DFT results

Calculations on Co3Al4 (R-3m) with DFT (r2SCAN) yield a 450 nm reflectance of 46 %, a 550 nm reflectance of 49 %, a 633 nm reflectance of 45 % and a 650 nm reflectance of 45 %. Calculations on Co4 Mn1 Y1 (F-43m) with DFT (r2SCAN) yield a 450 nm reflectance of 57 %, a 550 nm reflectance of 61 %, a 633 nm reflectance of 62 % and a 650 nm reflectance of 62 %. With DFT (r2SCAN), we obtain for Sc8Ge3PTe4 (R-3m) a 450 nm reflectance of 39 %, a 550 nm reflectance of 38 %, a 633 nm reflectance of 44 % and a 650 nm reflectance of 45 %. With DFT (r2SCAN), we obtain for Al12 Mg2 Ni7 (P-6) a 450 nm reflectance of 52 %, a 550 nm reflectance of 52 %, a 633 nm reflectance of 57 % and a 650 nm reflectance of 58 %. With DFT (r2SCAN), we obtain for Ir1 Mg1 Pt1 Zr1 (I-4m2) a 450 nm reflectance of 45 %, a 550 nm reflectance of 48 %, a 633 nm reflectance of 59 % and a 650 nm reflectance of 61 %. Calculations on LaCuGe (I41md) with DFT (r2SCAN) yield a 450 nm reflectance of 40 %, a 550 nm reflectance of 44 %, a 633 nm reflectance of 46 % and a 650 nm reflectance of 46 %. Calculations on C1 Si2 V4 (Pbam) with DFT (r2SCAN) yield a 450 nm reflectance of 51 %, a 550 nm reflectance of 55 %, a 633 nm reflectance of 54 % and a 650 nm reflectance of 54 %. Calculations on Co1 Cr3 Ti2 (R-3m) with DFT (r2SCAN) yield a 450 nm reflectance of 58 %, a 550 nm reflectance of 61 %, a 633 nm reflectance of 61 % and a 650 nm reflectance of 61 %. With DFT (r2SCAN), we obtain for Cu3 Ge2 Sc3 Si1 (P-62m) a 450 nm reflectance of 45 %, a 550 nm reflectance of 48 %, a 633 nm reflectance of 48 % and a 650 nm reflectance of 49 %. Calculations on Ge1 Zn1 Zr1 (I4/mmm) with DFT (r2SCAN) yield a 450 nm reflectance of 47 %, a 550 nm reflectance of 46 %, a 633 nm reflectance of 47 % and a 650 nm reflectance of 48 %. Calculations on Ga1 Ni1 (C2/m) with DFT (r2SCAN) yield a 450 nm reflectance of 42 %, a 550 nm reflectance of 47 %, a 633 nm reflectance of 55 % and a 650 nm reflectance of 56 %. With DFT (r2SCAN), we obtain for Sc4MgC2Sb (P-6m2) a 450 nm reflectance of 43 %, a 550 nm reflectance of 47 %, a 633 nm reflectance of 50 % and a 650 nm reflectance of 51 %.